DFT results

a-Ga-Zn-O (cation ratio Ga:Zn = 1:1), O atom (bonded to 1 Ga and 2 Zn; 3.23 Å from the defect) at an O vacancy holding one H (charge +1; as H on metal; the missing O was bonded to 2 Ga and 1 Zn; nearest metals Ga at 1.8 Å, Ga at 2.7 Å, Zn at 3.0 Å, Zn at 3.5 Å and Ga at 3.6 Å)
functional: HSE06 on r2SCAN geometries
remark: such values missed their lab check; a learned potential made the glass
C_Q (e²qQ/h) of ¹⁷O: 5.19 MHz

a shorted capacitor of wurtzite Zn0.67Mg0.33O (0001) between V-ended VN(111) electrodes, 8 cation planes thick, ordered alloy with zigzag chains of the rarer cation, rock-salt VN strained to fit the film, single domain, planes counted from the interface that the polarization points away from
functional: r2SCAN+rVV10
remark: not checked against measurements; an electrode reconstructed; an interface reacted
DOS(EF) of cation plane 7: 0.040 per eV per cation
DOS(EF) of cation plane 8: 0.076 per eV per cation

hydroxylated α-cristobalite SiO₂(101) (single silanols, 4.9 OH/nm²), band of the scissor of CH2 bonded to two C (one mode per cell) at the reacting site after the step O-H* + SiMe3(NC4H8) → O-SiMe2(NC4H8)* + CH4, 1.6 nm² cell
functional: DFT (PBEsol)
remark: such values missed their lab check in r2SCAN+rVV10; the product may have lower forms
ω_harm: 1412 cm⁻¹

cubic yttrium oxide (space group #206), hafnium-hydrogen pair (Hf_{Y}–Hᵢ), charge +1, spin 1/2, on the Y site with 6 O at a mean 2.28 Å, about C1 symmetry, nucleus: O with 4 Y at 2.24 to 2.32 Å and 1 H at 2.55 Å, 2.55 Å from the atom with the most spin
functional: r2SCAN on HSE06 geometries
remark: this charge is never the stable one
¹⁷O CQ: -1.09 MHz
spin density integrated over the atom's Voronoi cell: 0.046 electrons